[r2SCAN+rVV10] rhombohedral Cs₄CdNi₃F₁₂ (space group R3̄m), point defect Al_Ni (site 1 of 2), 1 out of 6: net spin moment of the cell = 9 μB, largest spin moment on one atom = 1.732 μB
[PBEsol] monoclinic Ba₂YInSe₅ (space group P2₁), point defect As_Se (next to 1 Y), 1 out of 20: net spin moment of the cell = 0.999 μB, largest spin moment on one atom = 0.363 μB
[r2SCAN] LiNbO3-type zinc metagermanate (space group R3c), point defect Nb_Ge, 1 out of 8: net spin moment of the cell = 0.926 μB, largest spin moment on one atom = 0.481 μB
[PBEsol] monoclinic La₂NiGeO₆ (space group C2/m), neutral point defect Ni_La, cell size N_atoms = 30 (remark: not the ground state): net spin moment of the cell = 7 μB, largest spin moment on one atom = 1.541 μB
[r2SCAN+rVV10] Tl3TeO3F3 (space group R3), Cd substituting for Tl (next to 3 F and 3 O), 1 in 9: net spin moment of the cell = 1 μB, largest spin moment on one atom = 0.228 μB
[PBEsol] orthorhombic potassium trifluoromanganate (space group Pnma), point defect Fe_Mn, 1 out of 8 (remark: not the ground state): net spin moment of the cell = 39 μB, largest spin moment on one atom = 4.344 μB
[LDA] α-PbO2-type titanium(IV) oxide, point defect Co_Ti, 6.25% Co-doped: net spin moment of the cell = 5 μB, largest spin moment on one atom = 3.002 μB
[LAK] γ-TeO2 (space group P212121), H substituting for O (next to 1 Te), 1 in 16: net spin moment of the cell = 1 μB, largest spin moment on one atom = 0.298 μB
[PBEsol+D3(BJ)] Mg3CdZn2Se6 (space group Cm), neutral Mg vacancy (site 2 of 3), 36-atom cell (remark: doubtful: the moment doesn't fit the electron count, so bands are partly filled on this k-mesh): net spin moment of the cell = 1.63 μB, largest spin moment on one atom = 0.224 μB
[PBEsol] triclinic Y₆RuI₁₀ (space group P1̄), neutral point defect V_Y (site 2 of 3), cell size N_atoms = 34 (remark: doubtful: the cell isn't fully relaxed): net spin moment of the cell = 1.009 μB, largest spin moment on one atom = 0.140 μB
[PBEsol] tetragonal ScCoBN (space group P4/nmm), neutral point defect Co_Sc, cell size N_atoms = 32 (remark: doubtful): net spin moment of the cell = 2.016 μB
[PBEsol] rhombohedral Pb₂AlTaO₆ (space group R3̄), neutral point defect Ta_Pb, cell size N_atoms = 40: net spin moment of the cell = 3 μB